DFT results

A Ga atom (bonded to 5 O; 2.58 Å from the defect) at interstitial H (charge -1; as a hydroxyl; nearest metals Ga at 2.4 Å, Ga at 2.6 Å, Ga at 2.8 Å, Ga at 2.9 Å and Ga at 3.1 Å) in amorphous GaZnO_x (Ga/Zn = 2/1) was studied in r2SCAN meta-GGA (remark: such values missed their lab check; a learned potential made the glass; metals trap two of the electrons), where its C_Q (e²qQ/h) of ⁷¹Ga equals -16.4 MHz and its electric field gradient asymmetry parameter equals 0.32.
A Ga atom (bonded to 4 O at 1.81 to 1.90 Å) (the higher in coupling of 2 such) in amorphous mixed oxide of indium, gallium and zinc in the atomic proportions 3:1:1 (undefected host, quenched structure no. 6) was studied in r2SCAN meta-GGA (remark: such values missed their lab check; a learned potential made the glass), where its C_Q (e²qQ/h) of ⁷¹Ga equals 16.8 MHz and its electric field gradient asymmetry parameter equals 0.69.
Within HSE06 on r2SCAN geometries, a Ga atom (bonded to 5 O at 1.87 to 2.02 Å) in glassy Ga$_{2}$O$_{3}$ (undefected host, quenched structure no. 7) (remark: such values missed their lab check; a learned potential made the glass) is found to have a C_Q (e²qQ/h) of ⁷¹Ga of -11.6 MHz.
Within r2SCAN meta-GGA, a Ga atom (bonded to 4 O at 1.84 to 1.89 Å) (the lower in coupling of 2 such) in amorphous GaZnO_x (Ga/Zn = 5/1) (undefected host, quenched structure no. 7) (remark: such values missed their lab check; a learned potential made the glass) is found to have a C_Q (e²qQ/h) of ⁷¹Ga of -15.1 MHz and an electric field gradient asymmetry parameter of 0.87.
A Ga atom (with a share of the trapped electrons; neighbours O at 1.85, 1.89 and 1.91 Å; nearest metal Ga at 2.39 Å; 1.63 Å from the defect) at an O vacancy holding one H (charge -1; as H on metal; the missing O was bonded to 1 In and 2 Ga; nearest metals Ga at 1.4 Å, Ga at 1.6 Å, In at 2.4 Å, Ga at 2.9 Å and Ga at 3.4 Å) in amorphous InGaO_x (In/Ga = 1/5) was studied in r2SCAN meta-GGA (remark: such values missed their lab check; a learned potential made the glass; metals trap two of the electrons, and in HSE06 such forms are almost never as stable as charge +1), where its C_Q (e²qQ/h) of ⁷¹Ga equals -18.8 MHz and its electric field gradient asymmetry parameter equals 0.89.
A Ga atom (bonded to 4 O; to 5 O without the defect; 1.90 Å from the defect) at an O vacancy (charge 0; the missing O was bonded to 2 Ga and 2 Zn; nearest metals Ga at 1.5 Å, Zn at 1.5 Å, Ga at 1.9 Å, Zn at 2.9 Å and Ga at 3.5 Å) in amorphous GaZnO_x (Ga/Zn = 1/2) was studied in r2SCAN meta-GGA (remark: such values missed their lab check; a learned potential made the glass), where its C_Q (e²qQ/h) of ⁷¹Ga equals -14.0 MHz and its electric field gradient asymmetry parameter equals 0.52.
Within HSE06 on r2SCAN geometries, a Ga atom (bonded to 4 O; 3.26 Å from the defect) at an O vacancy (charge 0; the missing O was bonded to 2 In, 1 Ga and 1 Zn; nearest metals Zn at 1.7 Å, Ga at 1.7 Å, In at 2.4 Å, In at 2.4 Å and Ga at 3.3 Å) in amorphous mixed oxide of indium, gallium and zinc in the atomic proportions 4:1:1 (remark: such values missed their lab check; a learned potential made the glass) is found to have a C_Q (e²qQ/h) of ⁷¹Ga of 16.9 MHz.
Within HSE06 on r2SCAN geometries, a Ga atom (bonded to 4 O at 1.81 to 1.89 Å) in amorphous mixed oxide of indium, gallium and zinc in the atomic proportions 1:2:1 (undefected host, quenched structure no. 6) (remark: such values missed their lab check; a learned potential made the glass) is found to have a C_Q (e²qQ/h) of ⁷¹Ga of 14.9 MHz.
A Ga atom (bonded to 4 O; 3.71 Å from the defect) at an O vacancy holding one H (charge +1; as H on metal; the missing O was bonded to 1 In, 1 Ga and 1 Zn; nearest metals Ga at 1.9 Å, Zn at 1.9 Å, In at 2.2 Å, Ga at 3.5 Å and Ga at 3.5 Å) in InGaZnO$_{4}$ quenched into the amorphous state at 3 K ps⁻¹ was studied in HSE06 on r2SCAN geometries (remark: such values missed their lab check; a learned potential made the glass), where its C_Q (e²qQ/h) of ⁷¹Ga equals -26.2 MHz.
Within r2SCAN meta-GGA, a Ga atom (bonded to 4 O; 2.77 Å from the defect) at interstitial H (charge -1; as H on metal; nearest metals Ga at 1.5 Å, Ga at 2.8 Å, Ga at 3.0 Å, Ga at 3.3 Å and In at 3.4 Å) in amorphous InGaO_x (In/Ga = 1/2) (remark: such values missed their lab check; a learned potential made the glass; usually not the lowest form at this charge) is found to have a C_Q (e²qQ/h) of ⁷¹Ga of 20.2 MHz and an electric field gradient asymmetry parameter of 0.61.
A Ga atom (bonded to 4 O; 3.68 Å from the defect) at an O vacancy holding one H (charge +1; as H on metal; the missing O was bonded to 1 Ga and 2 Zn; nearest metals Zn at 1.8 Å, Ga at 1.8 Å, Ga at 2.8 Å, Zn at 2.9 Å and Zn at 3.4 Å) in amorphous mixed oxide of indium, gallium and zinc in the atomic proportions 1:3:6 was studied in LAK on r2SCAN geometries (remark: such values missed their lab check; a learned potential made the glass), where its C_Q (e²qQ/h) of ⁷¹Ga equals 16.7 MHz.
Within r2SCAN meta-GGA, a Ga atom (bonded to 5 O at 1.84 to 2.09 Å) in amorphous InGaO_x (In/Ga = 2/1) (undefected host, quenched structure no. 5) (remark: such values missed their lab check; a learned potential made the glass) is found to have a C_Q (e²qQ/h) of ⁷¹Ga of -23.6 MHz and an electric field gradient asymmetry parameter of 0.51.
A Ga atom (bonded to 4 O; 3.39 Å from the defect) at an O vacancy with one H 3.7 Å away (charge -1; as H on metal; the missing O was bonded to 2 In and 1 Ga; the metals nearest to the vacant site are In at 2.0 Å, In at 2.0 Å, In at 3.4 Å, In at 3.4 Å and In at 3.5 Å) in amorphous InGaO_x (In/Ga = 3/1) was studied in LAK on r2SCAN geometries (remark: such values missed their lab check; a learned potential made the glass; metals trap two of the electrons, and in HSE06 such forms are almost never as stable as charge +1; the sign means little, as η is near 1), where its C_Q (e²qQ/h) of ⁷¹Ga equals -9.6 MHz.
Within HSE06 on r2SCAN geometries, a Ga atom (bonded to 4 O at 1.83 to 1.88 Å) (the 3rd highest in coupling of 3 such) in amorphous Ga-Zn oxide (Ga:Zn = 1:1) (defect-free, quenched sample 6) (remark: such values missed their lab check; a learned potential made the glass) is found to have a C_Q (e²qQ/h) of ⁷¹Ga of -18.1 MHz.
A Ga atom (bonded to 5 O; 3.01 Å from the defect) at an O vacancy (charge +2; the missing O was bonded to 3 Ga and 1 Zn; nearest metals Ga at 2.1 Å, Ga at 2.3 Å, Ga at 2.3 Å, Zn at 2.4 Å and Ga at 3.0 Å) in amorphous mixed oxide of indium, gallium and zinc in the atomic proportions 1:3:2 was studied in LAK on r2SCAN geometries (remark: such values missed their lab check; a learned potential made the glass), where its C_Q (e²qQ/h) of ⁷¹Ga equals -20.8 MHz.
Within HSE06 on r2SCAN geometries, a Ga atom (bonded to 5 O at 1.91 to 2.04 Å) in amorphous mixed oxide of indium, gallium and zinc in the atomic proportions 1:4:1 (undefected host, quenched structure no. 3) (remark: such values missed their lab check; a learned potential made the glass) is found to have a C_Q (e²qQ/h) of ⁷¹Ga of 15.9 MHz.